{"compound": "lithium fluoride (LiF)", "system": "point defect F(i) (q = 0), 32-atom supercell, Li-rich conditions", "method": "LDA", "remark": "doubtful: it includes the strain energy of another functional's geometry", "ΔE_f [eV]": 8.05}
{"compound": "ordered WS1.25Se0.75", "space_group": "P3m1, no. 156", "system": "point defect V(S) (q = 0) (site 1 of 5), 36-atom host supercell, chemical potentials taken from the elemental phases", "method": "vdW-DF-cx", "remark": "doubtful: it includes the strain energy of another functional's geometry", "ΔE_f [eV]": 3.56}
{"compound": "ordered AlP0.5As0.5", "space_group": "Pmn21, no. 31", "system": "point defect H(i) (q = 0), 32-atom host supercell, chemical potentials taken from the elemental phases", "method": "PBE", "remark": "doubtful: it includes the strain energy of another functional's geometry", "ΔE_f [eV]": 2.23}
{"compound": "Mo4S7Se", "space_group": "P3m1", "system": "neutral H interstitial, 48-atom cell, from the pure elements", "method": "PBE+D3(BJ)", "ΔE_f [eV]": 1.56}
{"compound": "Hg2SSe", "space_group": "P-4m2", "system": "neutral Se vacancy, 32-atom cell, from the pure elements", "method": "LDA", "remark": "doubtful: it includes the strain energy of another functional's geometry", "ΔE_f [eV]": 2.02}
{"compound": "TiMoN", "space_group": "P3m1", "system": "neutral Ti-on-Mo antisite, 27-atom cell, from the pure elements", "method": "PBE", "remark": "doubtful: it includes the strain energy of another functional's geometry", "ΔE_f [eV]": -1.66}
{"compound": "SnGe2SeTe2", "space_group": "P3m1, no. 156", "system": "point defect Ge(Se) (q = 0), 24-atom host supercell, chemical potentials taken from the elemental phases", "method": "RPBE", "remark": "doubtful: it includes the strain energy of another functional's geometry", "ΔE_f [eV]": 1.62}
{"compound": "InGa2AlSb4", "space_group": "R3m", "system": "neutral Sb interstitial, 32-atom cell, from the pure elements", "method": "AM05", "remark": "doubtful: it includes the strain energy of another functional's geometry", "ΔE_f [eV]": 2.39}
{"compound": "LiInSnO4", "space_group": "Pmc21", "system": "neutral In vacancy, 28-atom cell, from the pure elements", "method": "PET-OMat-S (machine-learned potential)", "ΔE_f [eV]": 8.35}
{"compound": "Ti3TaAl8", "space_group": "Imm2", "system": "neutral Ti vacancy (site 2 of 3), 24-atom cell, from the pure elements", "method": "PBEsol", "ΔE_f [eV]": 2.22}
{"compound": "YAgMg", "space_group": "P31m, no. 157", "system": "point defect V(Mg) (q = 0) (9-fold site), 27-atom host supercell, chemical potentials taken from the elemental phases", "method": "MACE-MPA-0 (machine-learned potential)", "ΔE_f [eV]": 0.82}
{"compound": "AlB4N3P2", "space_group": "Cm, no. 8", "system": "point defect V(N) (q = 0) (site 2 of 3), 30-atom host supercell, chemical potentials taken from the elemental phases", "method": "PET-OMat-S (machine-learned potential)", "ΔE_f [eV]": 4.20}